Computed values

According to PBEsol, W substituting for Al at the Σ5 (310)[001] symmetric tilt grain boundary in θ-CuAl2 (one solute atom per 0.91 nm²) (remark: not checked against measurements) has a Rice-Wang change in cleavage work per impurity atom (negative when embrittling), impurity left in place on cleavage of 1.05 eV.
According to RPBE+D4, Al at the coincidence interface of Cu(111) with two sheets of 2H-MoS2 (one solute atom per 1.04 nm², matched at 19:12 surface cells, rotated by 6.6°, MoS2 strained by -0.2% and -0.2%) (remark: the same calculation in r2SCAN missed its lab check; an idealized interface, with no sites tried inside the MoS2) has a Δ(2γ_int) per solute atom in the Rice-Wang model, solute on the Cu fracture surface (negative = embrittling) of -0.25 eV.
At the r2SCAN level, Al at the Ir(111)/TiN(001) coincidence interface (one solute atom per 1.02 nm², matched at 16:11 surface cells, rotated by 4.3°, TiN strained by 3.6% and 0.3%) (remark: this method missed its lab check; an idealized interface, with no sites tried inside the TiN) shows a Rice-Wang strengthening energy per solute atom (positive = strengthening, negative = embrittling), solute remaining on the TiN surface of 2.77 eV and a ΔW_sep/A, solute on the TiN fracture surface of 0.43 J m-2.
At the r2SCAN level, P at the coherent interface of Ir(111) with Ru(0001) (one solute atom per 0.77 nm², matched at 1:1 surface cells, rotated by 0°, Ru strained by 0.5% and 0.5%) (remark: this method missed its lab check; an idealized interface, with no sites tried inside the Ru; the conductor would break within itself first) shows a Δ(2γ_int) per solute atom in the Rice-Wang model, solute on the Ru fracture surface (negative = embrittling) of -3.48 eV and a ΔW_sep per unit area, solute staying with the Ru slab on separation of -0.73 J m-2.
At the r2SCAN level, tin segregated at the Cu(111)∥Mo(110) coincidence interface (one solute atom per 1.11 nm², matched at 10:8 surface cells, rotated by 5.3°, Mo strained by 0.3% and -1.7%) (remark: this method missed its lab check; an idealized interface, with no sites tried inside the Mo; the conductor would break within itself first) shows a Δ(2γ_int) per solute atom in the Rice-Wang model, solute on the Mo fracture surface (negative = embrittling) of -1.22 eV and a ΔW_sep per unit area, solute staying with the Mo slab on separation of -0.18 J m-2.
According to rev-vdW-DF2, F solute at the Mo(110)∥BLG coincidence-lattice interface (one solute atom per 1.12 nm², matched at 16:22 surface cells, rotated by 6.2°, graphene strained by -0.1% and -2.6%) (remark: the same calculation in r2SCAN missed its lab check; an idealized interface, with no sites tried inside the graphene) has a Δ(2γ_int) per solute atom in the Rice-Wang model, solute on the Mo fracture surface (negative = embrittling) of -1.41 eV.
At the RPBE level, Cu on the Si site at the coincidence interface between tetragonal WSi2(110) and Ti-terminated TiN(111) (one solute atom per 0.71 nm², matched at 4:9 surface cells, rotated by 0.2°, TiN strained by 1.2% and 0.4%) (remark: the same calculation in r2SCAN missed its lab check; an idealized interface, with no sites tried inside the TiN; the conductor would break within itself first) shows a Rice-Wang strengthening energy per solute atom (positive = strengthening, negative = embrittling), solute remaining on the WSi2 surface of -0.45 eV.
At the RPBE level, Ge at the coincidence interface of Ir(111) with O-terminated α-quartz SiO2(0001) (one solute atom per 0.83 nm², matched at 13:4 surface cells, rotated by 13.9°, SiO2 strained by -0.4% and -0.4%) (remark: the same calculation in r2SCAN missed its lab check; an idealized interface, with no sites tried inside the SiO2; the partner has distorted; may depend strongly on the coverage; the fracture surfaces are metastable; the bare oxygen-rich face may have a lower form) shows a Δ(2γ_int) per solute atom in the Rice-Wang model, solute on the Ir fracture surface (negative = embrittling) of -0.21 eV.
At the r2SCAN level, niobium at the coincidence-lattice interface of copper (111) with the titanium-terminated (111) face of TiN (one solute atom per 0.66 nm², matched at 4:3 surface cells, rotated by 30°, TiN strained by -2.4% and -2.4%) (remark: this method missed its lab check; an idealized interface, with no sites tried inside the TiN; the conductor would break within itself first) shows a Rice-Wang strengthening energy per solute atom (positive = strengthening, negative = embrittling), solute remaining on the TiN surface of 0.72 eV and a ΔW_sep/A, solute on the TiN fracture surface of 0.17 J m-2.
According to r2SCAN, fcc Al symmetric tilt Σ5 (210)/[001] GB with Mg solute (one solute atom per 0.89 nm²) (remark: only its sign was checked against measurements) has a Rice-Wang embrittlement energy per solute atom, signed negative for embrittlers and positive for cohesion enhancers, solute at its lowest-energy site on either fracture surface of -0.01 eV and a Δ(2γ_int), solute at its most stable site on either fracture surface of 0.00 J m-2.
According to RPBE, the coherent Rh(111)/Ru(0001) interface doped with Ta (one solute atom per 0.75 nm², matched at 1:1 surface cells, rotated by 0°, Ru strained by -0.6% and -0.6%) (remark: the same calculation in r2SCAN missed its lab check; an idealized interface, with no sites tried inside the Ru; the conductor would break within itself first) has a Δ(2γ_int) per solute atom in the Rice-Wang model, solute on the Ru fracture surface (negative = embrittling) of 2.45 eV.
According to RPBE, substitutional Ag on the Al site at the Σ5 (310)[001] symmetric tilt grain boundary in L1₂-ordered Al3Sc (one solute atom per 1.06 nm²) (remark: not checked against measurements) has a Rice-Wang change in cleavage work per impurity atom (negative when embrittling), impurity left in place on cleavage of 0.39 eV.
According to r2SCAN, F at the Σ27 (115)[1-10] symmetric tilt grain boundary in fcc Cu (one solute atom per 1.00 nm²) (remark: only its sign was checked against measurements) has a Rice-Wang change in cleavage work per impurity atom (negative when embrittling), impurity left in place on cleavage of -1.71 eV and a ΔW_sep per unit area, no solute redistribution after cleavage of -0.27 J m-2.
At the r2SCAN level, interstitial Cu at the Σ13 (510)[001] symmetric tilt grain boundary in rock-salt TiN (one solute atom per 0.91 nm²) (remark: not checked against measurements) shows a Rice-Wang embrittlement energy per solute atom, signed negative for embrittlers and positive for cohesion enhancers, solute at its lowest-energy site on either fracture surface of 0.68 eV, a Δ(2γ_int), solute at its most stable site on either fracture surface of 0.12 J m-2 and a FS segregation energy of the solute from an interstitial site in bulk TiN, minimum-energy site on either fracture surface (negative = bound) of -6.65 eV.
According to PBEsol, B-substituted Si site at the tetragonal MoSi2(110)–bcc Ta(110) coincidence-lattice interface (one solute atom per 1.06 nm², matched at 3:7 surface cells, rotated by 24.7°, Ta strained by 1.4% and -3.1%) (remark: the same calculation in r2SCAN missed its lab check; an idealized interface, with no sites tried inside the Ta; the conductor would break within itself first) has a Δ(2γ_int) per solute atom in the Rice-Wang model, solute on the Ta fracture surface (negative = embrittling) of -0.17 eV.
According to PBEsol, Mo at the Rh(111)/TiN(001) coincidence interface (one solute atom per 1.00 nm², matched at 16:11 surface cells, rotated by 4.3°, TiN strained by 2.4% and -0.8%) (remark: the same calculation in r2SCAN missed its lab check; an idealized interface, with no sites tried inside the TiN) has a Rice-Wang strengthening energy per solute atom (positive = strengthening, negative = embrittling), solute remaining on the TiN surface of 5.69 eV.